Simulation summary

- ScAsSe3 (P2_1/m, No. 11): DFT-r2SCAN formation energy from the elements -1.00 eV atom⁻¹